compound  symmetry  case  functional  remark  result
oxygen vacancy (V_O) in the vicinity of the Al2O3/GaN(0001) interface  -  1.1 Å into the amorphous Al2O3 from interface 1, the Ga face, (0001), of GaN against Al2O3  HSE06  one site in one model; a metastable level; includes a wider rearrangement of the stack; this method missed its lab check  E(+1/0) − EV, with EV of GaN 2.35 eV
the reaction N2H4* → NH2NH* + H* on Ir(211) precovered with 1.6 (Cp) per nm²  -  1.82 nm² cell  optB88-vdW//rev-vdW-DF2  not checked against measurements  ΔE_rxn (species adsorbed separately) -0.68 eV
4H-CSi  #186  C_Si-Mg_Si, 4H polytype, charge 0, spin 1, on the hexagonal site of Si and the quasi-cubic site of Si, about C1 symmetry, nucleus: C with 3 C at 1.42 to 1.56 Å, part of the defect, 2.72 Å from the atom with the most spin  r2SCAN on HSE06 geometries  the ground state is unsure  net spin within the atom's Voronoi cell -0.025 electrons
amorphous In-Ga-Zn oxide (In:Ga:Zn = 5:1:6)  -  Zn atom (bonded to 4 O; 2.74 Å from the defect) at interstitial H (charge -1; as H on metal; nearest metals In at 1.9 Å, In at 2.1 Å, Zn at 2.7 Å, Zn at 2.9 Å and In at 3.1 Å)  LAK on r2SCAN geometries  such values missed their lab check; a learned potential made the glass; usually not the lowest form at this charge  electric quadrupole interaction constant C_Q(⁶⁷Zn) 16.7 MHz
monoclinic O2Zr  -  Pt_Zr, charge -1, spin 1/2, about C1 symmetry, nucleus: O with 1 Pt at 2.15 Å and 3 Zr at 2.16 to 2.39 Å, 2.15 Å from the atom with the most spin  DD-PBE0 on HSE06 geometries  this charge is never the stable one  isotropic part of the ¹⁷O hyperfine tensor -10.3 MHz; electron–nuclear dipolar coupling constant T for ¹⁷O (A∥ = A_iso + 2T) -2.16 MHz; CQ(¹⁷O) -4.11 MHz; net spin within the atom's Voronoi cell 0.010 electrons
the gas-phase oxidative addition Co(CO)3 + CH4 → CoH(CH3)(CO)3  -  -  ωB97M-V//ωB97X-D3(BJ)  -  quantum tunnelling correction factor at 100 °C from the Eckart model for the highest transition state 1.2; quantum tunnelling correction factor at 200 °C from the Eckart model for the highest transition state 1.1; quantum tunnelling correction factor at 300 °C from the Eckart model for the highest transition state 1.1; quantum tunnelling correction factor at 400 °C from the Eckart model for the highest transition state 1.1
amorphous 1:1:2 indium-gallium-zinc oxide  -  O atom (bonded to 4 Zn; 2.94 Å from the defect) at an O vacancy (charge +2; the missing O was bonded to 1 Ga and 3 Zn; nearest metals Zn at 2.1 Å, Zn at 2.3 Å, Ga at 2.9 Å, Zn at 2.9 Å and Zn at 3.4 Å)  r2SCAN  not checked against measurements; a learned potential made the glass; without the cell's charged background, about 0.2 eV higher per unit of positive charge; with the core hole its sign may differ  initial-state O 1s binding energy relative to the average for oxygen in the defect-free film 0.27 eV; initial-state chemical shift of the O 1s XPS binding energy from the same atom's defect-free value 0.01 eV
HfO2  Pca21  Sr on Hf's site, net spin 1 μB at charge -1 and 0 μB at charge -2  DD-r2SCAN  one charge is never the lowest (negative U); such values missed their lab check  ħΩ (charge -1, -1/-2 configuration coordinate) 30 meV; ΔE_rel at q = -2, initial geometry q = -1 1.68 eV; Huang–Rhys factor for lattice relaxation after the charge-state change -1 → -2, evaluated in charge state -2 48; ħΩ (charge -2, -1/-2 configuration coordinate) 31 meV; FWHM at 0 K of the luminescence from electron capture by a centre of charge -1 0.63 eV
vapor-phase ligand metathesis of RhCl3 with SiH2Cl2 giving RhHCl2 and SiHCl3  -  -  transition-state theory with Eckart tunneling on PBE0-D3(BJ)//ωB97X-D3(BJ)  not checked against measurements; in ωB97M-V at 300 °C it's limited by collisions, so only an upper bound; a ground state's spin is unsure; needs a change of spin, so may be far slower; overstated, as the saddle lies below the reactants; a second search found a slower path, over a saddle  log10 of the high-pressure rate constant k∞ (cm³ molecule⁻¹ s⁻¹) on the singlet potential energy surface at T = 100 °C -9.6; log10 of the high-pressure rate constant k∞ (cm³ molecule⁻¹ s⁻¹) on the singlet potential energy surface at T = 200 °C -9.5; log10 of the high-pressure rate constant k∞ (cm³ molecule⁻¹ s⁻¹) on the singlet potential energy surface at T = 300 °C -9.5; log10 of the high-pressure rate constant k∞ (cm³ molecule⁻¹ s⁻¹) on the singlet potential energy surface at T = 400 °C -9.6
amorphous 10:1:1 indium-gallium-zinc oxide  -  O atom (bonded to 4 In; 2.92 Å from the defect) at an O vacancy holding one H (charge -1; as H on metal; the missing O was bonded to 3 In; nearest metals In at 1.8 Å, In at 2.2 Å, In at 2.2 Å, In at 2.9 Å and In at 3.6 Å)  r2SCAN  not checked against measurements; a learned potential made the glass; it may ionize in a larger cell; metals trap two of the electrons, and in HSE06 such forms are almost never as stable as charge +1; without the cell's charged background, about 0.2 eV higher per unit of positive charge; with the core hole its sign may differ  initial-state O 1s binding energy relative to the average for oxygen in the defect-free film 0.00 eV; initial-state chemical shift of the O 1s XPS binding energy from the same atom's defect-free value -0.14 eV
cleavage of CH4* into CH3* and H* on Al3Sc(111) with Al/Sc termination and 8.6 preadsorbed CH3 per nm²  -  1.16 nm² cell  r2SCAN+rVV10//rev-vdW-DF2  the same calculation in rev-vdW-DF2 missed its lab check on clean surfaces' barriers  activation energy from the adsorbed reactant 2.07 eV; reverse reaction barrier with respect to separately adsorbed products 1.23 eV; transition-state energy relative to the gas-phase reactant 1.89 eV; change in apparent activation energy relative to the clean surface, both measured from the gas phase 0.64 eV
a-Al2O3 on a-SiO2  -  O atom (bonded to 3 Al at 1.76 to 1.81 Å; 3.2 Å from the defect's centre; 0.3 Å into the amorphous Al2O3 from the interface) at interstitial H (charge +1; 1.5 Å into the amorphous SiO2 from the interface) in a stack  HSE06 ΔSCF  atoms' shifts narrowly missed their lab check; one small model of the interface; includes a wider rearrangement of the stack; not converged with the cell's size  O 1s binding energy shift with respect to the same atom without the defect 0.12 eV
bare AlN(10-10) surface  -  Si atom (bonded to N and 3 C; one of 2 alike) of intact adsorbed SiMe3(NHSiMe3), coverage 0.59 per nm²  r2SCAN ΔSCF on r2SCAN+rVV10 geometries  its lab check passed, but had no case like this; at best metastable, as a reacted form is lower  binding energy Eb of the silicon 2p3/2 level with respect to the vacuum level of the surface without adsorbates (calibrated to one measured line) 106.61 eV
amorphous In-Ga-Zn oxide (In:Ga:Zn = 2:1:2)  -  O atom (bonded to 2 In and 1 Ga; 3.35 Å from the defect) at an O vacancy (charge 0; the missing O was bonded to 1 In and 3 Zn; nearest metals Zn at 1.5 Å, In at 1.9 Å, Zn at 2.3 Å, Zn at 2.5 Å and Zn at 3.7 Å)  r2SCAN  not checked against measurements; a learned potential made the glass; with the core hole its sign may differ  initial-state O 1s binding energy relative to the average for oxygen in the defect-free film -0.06 eV; initial-state chemical shift of the O 1s XPS binding energy from the same atom's defect-free value 0.11 eV
In2O3 (amorphous)  -  O atom (of a hydroxyl; neighbours In at 2.10 Å (which has 6 O), In at 2.27 Å (6 O), In at 2.48 Å (7 O); H at 0.973 Å; 0.97 Å from the defect) at interstitial H (charge +1; as a hydroxyl; nearest metals In at 2.4 Å, In at 2.4 Å, In at 2.5 Å, In at 2.7 Å and In at 3.5 Å)  HSE06 ΔSCF on r2SCAN geometries  a learned potential made the glass; the structure isn't a minimum in HSE06; without the cell's charged background, about 0.2 eV higher per unit of positive charge  ΔBE(O 1s) relative to the O mean in the defect-free film 1.89 eV
hexagonal Os  #194  dissolved Au  RPBE on r2SCAN geometries  the same calculation in r2SCAN missed its lab check on differences between solutes  equilibrium activation energy for diffusion by the vacancy mechanism, relative to its most stable site 5.45 eV